r²SCAN predicts that Hf2PtAu6 (C2/m) has a mean Bader charge on hafnium atoms of 1.94 e, a mean Bader charge on platinum atoms of -0.89 e and a mean Bader charge on gold atoms of -0.50 e.
r²SCAN gives Au₃Pt₅ (Cmmm) an elastic stiffness constant C44 of 67.0 GPa, an elastic stiffness constant C55 of 59.0 GPa and an elastic stiffness constant C66 of 48.3 GPa.
r²SCAN gives Zr3MnIr2 (P4/mmm) a formation energy of -0.62 eV/atom.
r2SCAN+rVV10 gives C26H42Cl4N4O (P1) a principal EFG component V_zz at the O site of -13.9 ×10²¹ V/m², an asymmetry parameter of the electric field gradient at O of 0.82, an O NQCC (absolute value) of 8.58 MHz and a position of the highest-frequency peak in the oxygen NQR spectrum of 2.34 MHz.
r²SCAN gives Fe₂InSc₂ (C2/m) a volume of 17.7 A^3/atom.
r2SCAN+rVV10 shifted to the HSE06 gap predicts that Ba₂Mg₂OSb₂ (P6₃/mmc) has a theoretical onset–gap separation (E_onset − E_gap) of 0.77 eV, an energy at which direct absorption first reaches 10 per micrometre of 2.32 eV, a direct absorption coefficient at 589 nm of 0.48 per μm and an ideal solar cell efficiency for a 0.5 μm thick absorber with direct absorption only of 11.9 %.
r²SCAN gives AlCa₂GaIr₂ (Ibam) a real part of the dielectric function at 633 nm of 0.40 and an ε_2 at 633 nm of 17.
r²SCAN gives Cu₆Pd₅Zn (Immm) an interband contribution to ε_2 at 0.5 eV of 40, an interband contribution to ε_2 at 0.75 eV of 21, an interband contribution to ε_2 at 1 eV of 23, an interband contribution to ε_2 at 1.25 eV of 23, an interband contribution to ε_2 at 1.5 eV of 24 and an interband contribution to ε_2 at 2 eV of 17.
r²SCAN predicts that AlBiO₆Sb (P3̄1c) has a DOS at E_F with SOC of 0.24 per eV per atom.
r2SCAN+rVV10 predicts that Bi₂ClInS₄ (C2/m) has a m_h* (DOS) of 3.4 m_0, an effective density of states at the valence band edge at 300 K of 1.6e+20 per cm³ and an energy separation ΔE to the next valence band of 0.02 eV.
r2SCAN+U+rVV10 gives Br₃NiTl (Pnma) a magnetization M of 0.00 Bohr magnetons per atom.
HSE06 gives TlSb(SO4)2 (P-3) a theoretical band gap E_g of 5.28 eV.
r²SCAN gives CGe₆Ta₁₀ (P3̄1m) a mean imaginary part of the interband dielectric function from 800 to 2500 nm of 44.
r²SCAN predicts that AuCu₂Sc (Pmmn) has a Cu NQCC (absolute value) of 7.02 MHz and a position of the highest-frequency peak in the copper NQR spectrum of 3.59 MHz.
r²SCAN gives Ca2MgO3 (Immm) a hole effective mass along [010] of 0.91 m_0, a hole effective mass along the c axis of 2.3 m_0 and an effective mass of holes in the a direction of 2.5 m_0.
r²SCAN gives AsAuPd₅ (P4/mmm) a rigidity modulus of 47.7 GPa, an E-modulus of 130 GPa, a Poisson's ratio of 0.37, a density of 11.9 g/cc, a bulk modulus of 163 GPa and an A^U of 0.26.